Calculated properties

r²SCAN predicts that LaRh₃B₂ (#191) has a K0 of 210 GPa.

r²SCAN predicts that Pd₁₅PtBi₄ (#123) has a K0 of 148 GPa.

r²SCAN predicts that Cu16OsMo7O32 (P1) has a K0 of 44 GPa.

r²SCAN gives CaRu₆P₄ (#187) a K0 of 236 GPa.

r²SCAN+rVV10 predicts that HgReO₄ (#14) has a K0 of 26 GPa.

r²SCAN gives ZnMn2WO6 (R3) a K0 of 118 GPa.

r²SCAN+rVV10 gives AlZr₃N₂ (#194) a K0 of 180 GPa.

r²SCAN predicts that SrCu4Au8 (I4/mmm) has a K0 of 125 GPa.

r²SCAN predicts that Tm2(CN2)3 (C2/m) has a K0 of 119 GPa.

r²SCAN gives Li₆Be₃(BO₃)₄ (#2) a K0 of 102 GPa.

r²SCAN+rVV10 predicts that Cd₃₂Be₇AuTe₄₀ (#82) has a K0 of 45 GPa.

r²SCAN+rVV10 predicts that Mg₂CdSeS₂ (#36) has a K0 of 58 GPa.